Calculated properties

Within r2SCAN+SOC, tetragonal Ni9FeGe2 (P4/mmm, tetragonal) is found to have a magnetic anisotropy constant of -0.061 MJ/m³ and a magnetic anisotropy energy of -0.0084 meV per magnetic atom.